With HSE06+D3, we obtain for ordered Al₀.₅In₀.₅OCl (#25) a lattice constant a of 3.310 Å, a lattice constant b of 3.819 Å, a lattice constant c of 8.269 Å, a density of 3.887 g/cm³ and a mean distance to the nearest neighbour of 2.132 Å.
Calculations on ottemannite (Sn2S3) (Pnma) (+1.5% uniaxial strain along [010]) with DFT (r2SCAN) yield a lowest optical phonon at the zone centre (negative if imaginary) of 27.68 cm⁻¹.
With PET-OMAD-S (machine-learned potential), we obtain for In₆NP₂As₃ (#156) (+1% biaxial strain in the (0001) plane) a lowest optical phonon at the zone centre (negative if imaginary) of 27.84 cm⁻¹.
Calculations on Ba₂ZnGa (#123) with DFT (PBEsol) yield a bulk modulus of 27 GPa.